First-principles data

TiZr3O8 (P-43m), +1.6% biaxial strain in the (001) plane, other dimensions held / r²SCAN / static dielectric constant ε0: 31
double perovskite NbLa2LiO6, +1% biaxial strain in the (001) plane, other dimensions held / GGA-PBEsol / static dielectric constant ε0: 37
SrO2 (Cmcm), +1% biaxial strain in the (001) plane / r2SCAN+D3(BJ) / static dielectric constant ε0: 6
Pt3Ti3Ge2C (I-4m2) / GGA-PBEsol (remark: doubtful) / static dielectric constant ε0: 25
LiBrF4 (I-4) / GGA-PBEsol / static dielectric constant ε0: 5
In2YCsBr3Cl3 (P1) / GGA-PBEsol / static dielectric constant ε0: 12
La2CaO4 (Fd-3m) / GGA-PBEsol / static dielectric constant ε0: 18
Al3InAs2Sb2 (Cm) / GGA-PBEsol (remark: doubtful) / static dielectric constant ε0: 14
GaAlSTe2 (Cc) / GGA-PBEsol / static dielectric constant ε0: 11
BaMgTe2 (Pnma) / GGA-PBEsol / static dielectric constant ε0: 13
Mg4CsP3 (P4/mmm) / r²SCAN / static dielectric constant ε0: 12
CF-type Al2CaO4 / r²SCAN / static dielectric constant ε0: 11
pyrochlore Ta2Ca2O7, -3% uniaxial strain along [111] / GGA-PBEsol / static dielectric constant ε0: 79 [experimental value: unstrained Ta2Ca2O7 (monoclinic weberite polytype): static permittivity 22.6 (ceramic, microwave frequency, corrected for porosity)]
NaClF (I4/mmm) / r²SCAN / static dielectric constant ε0: 6
LiNa2N9 (C2/m) / GGA-PBEsol / static dielectric constant ε0: 8
Cs3H2I (P-3m1) / GGA-PBEsol / static dielectric constant ε0: 8